Simulation summary

crystal	space group	system	functional	result
HgMg<sub>2</sub>Te<sub>3</sub>	Cc	-	G0W0 with spin-orbit coupling	calculated bandgap energy 2.26 eV
CdPt<sub>5</sub>As	P4/mmm	(112) surface plane	r2SCAN	WF 5.13 eV
Cr<sub>8</sub>Y<sub>7</sub>SrTe<sub>8</sub>O<sub>48</sub>	P-1	-	r2SCAN+U	modulus of elasticity in shear 73 GPa; tensile modulus 190 GPa
NbTiO<sub>4</sub>	Cmmm	-	r2SCAN	net magnetic moment μ 0.14 μ_B/atom
Ca2MnTaO6	P-1	-	r2SCAN	net magnetic moment μ 0.00 μ_B/atom
sillenite Bi<sub>12</sub>GeO<sub>20</sub>	-	-	the Bethe-Salpeter equation (on r2SCAN's bands)	BSE-calculated electron–hole binding energy of the lowest-lying spin-singlet exciton 0.323 eV; first bright exciton energy above S<sub>1</sub> 0.000 meV; splitting between the lowest singlet and the first non-dark singlet 0.000 meV; total oscillator strength of the first bright excitonic transition 0.49 per nm³; polarization-maximized oscillator strength of the lowest bright excitonic transition 0.5 per nm³; exciton singlet–triplet splitting 89.9 meV
CrNi<sub>2</sub>Se<sub>4</sub>	Imma	(011) surface plane	r2SCAN	F adsorption energy (r2SCAN) 0.178 eV
AlNiTa<sub>4</sub>	P4/mcc	-	r2SCAN	net magnetic moment μ 0.00 μ_B/atom
GaPt<sub>4</sub>Mg<sub>3</sub>	R3	-	r2SCAN	formation energy from the elements -0.76 eV per atom
Nb<sub>2</sub>SrBaO<sub>6</sub>	Fm-3m	-	r2SCAN	net magnetic moment μ 0.00 μ_B/atom
Pb<sub>3</sub>Zr<sub>5</sub>Te	P6<sub>3</sub>/mcm	-	r2SCAN	formation energy from the elements -0.49 eV per atom
ludwigite-type Ni<sub>5</sub>HfO<sub>10</sub>B<sub>2</sub>	-	neutral O monovacancy	r2SCAN+U	change in net magnetic moment per vacancy 0.00 Bohr magnetons
CuCeAsH	P-3m1	(01-12) surface plane	r2SCAN	WF 3.39 eV
MoYN<sub>3</sub>	C2/c	-	r2SCAN	formation energy from the elements -1.12 eV per atom
PtDyAs	P6<sub>3</sub>/mmc	(0001) surface plane	r2SCAN	surface energy 1.42 J/m²
zincospiroffite (Zn<sub>2</sub>Te<sub>3</sub>O<sub>8</sub>)	-	(201) surface plane	r2SCAN	surface energy 0.40 J/m²
GaAgPr	Imm2	-	r2SCAN	mass density 7.71 g/cm³; formation energy ΔE<sub>cp</sub> relative to the most competing phases 3 meV atom⁻¹; density of states at the Fermi level 0.51 per eV per atom
Mg<sub>2</sub>YO<sub>3</sub>	Immm	-	r2SCAN	modulus of elasticity in shear 85 GPa; tensile modulus 214 GPa
Sr7W4O19	C2/m	-	HSE06	calculated direct band gap 4.31 eV; calculated band gap including spin-orbit coupling 4.25 eV; mass density 6.90 g/cm³; formation energy ΔE<sub>cp</sub> relative to the most competing phases 6 meV atom⁻¹
CoNbSi	Pnma	-	r2SCAN+rVV10	cell volume per atom 13.1 Å3/atom
Ga<sub>4</sub>SiC<sub>4</sub>	P6<sub>3</sub>mc	-	HSE06	calculated direct band gap 2.76 eV; calculated band gap including spin-orbit coupling 1.66 eV
Sn<sub>3</sub>Rh<sub>7</sub>	C2/m	-	RPBE	RPBE ΔE<sub>ads</sub>(*H) -0.46 eV; E<sub>ads</sub> of OH (RPBE) 0.55 eV
Cd<sub>3</sub>MgS<sub>4</sub>	P-43m	Cu substituting for Mg	r2SCAN+rVV10, against HSE06's band edges	donor depth below E<sub>c</sub> 2.22 eV; acceptor ionization energy 1.32 eV; distance of the deepest charge transition level from the closer band edge 1.32 eV
LiTaF6	R-3	-	r2SCAN+rVV10	conduction-band effective mass 17.44 m0